Simulation summary

We ran HSE06 on Ba2CoNaN (space group P4/mmm) (remark: without LO-TO splitting) and found that its highest optical phonon frequency at Γ is 660 1/cm. When Hf6TaZr (space group Amm2, orthorhombic) is calculated with PBEsol, the formation energy from the elements is 0.09 eV per atom. When LaCuO3 (space group R-3c) is calculated with PBEsol+DMFT, the computed energy gap is 0.00 eV. When Al2TaZn (space group P4/mmm, tetragonal) is calculated with PBEsol, the volume per atom is 15.2 A^3/atom. We ran SOGGA11 on Ag7Ni2 (space group I4/mmm, tetragonal) (started as I4/mmm) and found that its volume per atom is 16.8 A^3/atom. When LuTaN2O (space group P4mm) (at 10 GPa) is calculated with MACE-MPA-0 (machine-learned potential), the second-order elastic constant C44 is 6.11 GPa and the Voigt-Reuss-Hill Poisson ratio ν_VRH is 0.399. We ran HSE06 on BaLa2MgS5 (space group I4/mcm, tetragonal) and found that its computed smallest valence-to-conduction band gap at the same k-point is 2.305 eV. When La3Mg4Y (space group P4/mmm, tetragonal) (on the lattice of Sr3Mg4Y) is calculated with PBEsol+SOC, the electronic density of states near the Fermi level (within about 0.2 eV) is 1.229 states/eV per atom. We ran TASK on K2NbS4V (space group P-6m2, hexagonal) and found that its directional harmonic mean hole mass ⟨1/mh*⟩⁻¹ is 0.806 m0. We ran HISS on In3Pd2PtTi3 (space group P-62m, hexagonal) (+1.2% uniaxial strain along [0001]) (remark: doubtful) and found that its energy relative to the unstrained structure is 0.762 meV per atom and its axial stress under uniaxial loading (tensile positive) is 1.270 GPa. We ran HSE06+D3 on C10H10O4Te2 (space group P-1, triclinic) (at 0.5 GPa) and found that its effective mass of electrons is 1.19 m0. We ran revTPSS on CsN2V (space group Fd-3m, cubic) (+1% uniaxial strain along [110]) and found that its computed smallest valence-to-conduction band gap at the same k-point is 0.639 eV. We ran r²SCAN+D3(BJ)-ATM on W2S3Se (space group R3m) (R3m order with 5% unlike pairs) and found that its volume per atom is 18.8 A^3/atom. When FeHfSi (space group P4/nmm, tetragonal) is calculated with r2SCAN, the incompressibility is 159 GPa. When Bi2Cr2Ra (space group I4/mmm, tetragonal) (+2% biaxial strain in the (110) plane) is calculated with EV93, the electronic density of states near the Fermi level (within about 0.2 eV) is 0.599 states/eV per atom and the maximum local spin moment is 3.579 μ_B. We ran r2SCAN on N5Ti3VW (space group R3m, rhombohedral) and found that its electronic density of states near the Fermi level (within about 0.2 eV) is 0.492 states/eV per atom. When Cd2Ga2Sn3 (space group P-1, triclinic) (P-1 order with 50% unlike pairs) is calculated with PBEsol, the electronic density of states near the Fermi level (within about 0.4 eV) is 0.426 states/eV per atom. We ran r2SCAN on Fe2PdPtTe8 (space group C2/m, monoclinic) (+2% biaxial strain in the (001) plane, other dimensions held) (remark: doubtful: the cells may be in different spin or electronic states, so their differences needn't come from the stated change) and found that its net magnetic moment μ is 0.33 μ_B/atom. We ran r²SCAN+SOC on CoCuRuTa (space group Pmmm, orthorhombic) and found that its electronic density of states near the Fermi level (within about 0.2 eV) is 0.430 states/eV per atom, its maximum local spin moment is 1.092 μ_B and its maximum on-site orbital magnetic moment (absolute value) is 0.058 μ_B. When YBiCu2Te4 (space group P2/m) is calculated with mBJ, the effective mass of electrons is 0.53 m0. When ordered Ta1.5Nb0.5O5 (space group P1, triclinic) (+1.5% uniaxial strain along [100]) is calculated with r2SCAN, the length of lattice vector a is 4.950 Å, the unit-cell parameter b is 5.517 Å, the c-axis lattice parameter is 6.857 Å, the D_calc is 7.786 g/cm³, the average nearest-neighbour interatomic distance is 1.888 Å and the shortest bond length from O to its first coordination sphere is 1.808 Å. When Cs6F2O8STe (space group F-43m, cubic) (-1.5% biaxial strain in the (111) plane) is calculated with HSE06 (remark: doubtful), the directional harmonic mean hole mass ⟨1/mh*⟩⁻¹ is 3.988 m0. We ran PBEsol on LiRbSe (space group P4/nmm, tetragonal) (+2.4% uniaxial strain along [100], other dimensions held) (remark: without LO-TO splitting) and found that its highest optical phonon frequency at Γ is 349 1/cm. When CaIO6Tl (space group P312, trigonal) is calculated with HSEsol, the computed energy gap is 3.26 eV. We ran TM on IrMo2NiSi2 (space group F-43m, cubic) (at 2 GPa) and found that its electronic density of states near the Fermi level (within about 0.4 eV) is 0.942 states/eV per atom. When CoCu3Ni (space group Imm2, orthorhombic) is calculated with r²SCAN+rVV10 (remark: doubtful: it includes the strain energy of another functional's geometry), the formation energy from the elements is 0.06 eV per atom. We ran PBEsol on AsCeSb (space group P4/nmm, tetragonal) (on the lattice of UAsSb) (remark: doubtful: the average over energy may be far from the value at the Fermi level itself, and can even change the other way) and found that its electronic density of states near the Fermi level (within about 0.4 eV) is 1.167 states/eV per atom. When Cu2GaO2Se2Y (space group P4mm, tetragonal) is calculated with HSE06 (remark: doubtful: it includes the strain energy of another functional's geometry), the formation energy from the elements is -1.40 eV per atom. We ran SCAN on MnGe2O5 (space group P-1) (on the lattice of HgGe2O5) and found that its maximum local spin moment is 4.567 μ_B. As measured, Mn2N (Pbcn) has an ordered moment of 1.6 μB (orthorhombic, for Mn, 120 K). When zeta-Mn2N (space group Pbcn) is calculated with OFR2, the electronic density of states near the Fermi level (within about 0.4 eV) is 0.600 states/eV per atom, the DOS spin polarization near EF is 1.83 % and the maximum local spin moment is 2.387 μ_B. We ran LDA on MnTe2 (manganese ditelluride) (space group Fd-3m, cubic) and found that its net magnetic moment μ is 0.97 μ_B/atom. When SiH3F (space group P21/c) (+0.75% shear strain between [001] and [010]) is calculated with rVV10, the energy relative to the unstrained structure is 0.006 meV per atom and the shear stress τ is 0.016 GPa.